Calculated properties

formula & symmetry & case & method & remark & effective activation energy at 300 °C of diffusion by the Ru interstitial, formation plus migration (in the basal plane) [eV] \\
\hline
Ru$_{2}$Al$_{3}$ & I4/mmm, no. 139 & 0.2 at.% excess Al & PBEsol + dilute-defect thermodynamics & the same calculation in r2SCAN missed its lab check on diffusion in compounds; a lower path may exist; uses lower magnetic states in which it wasn't relaxed & 7.49 \\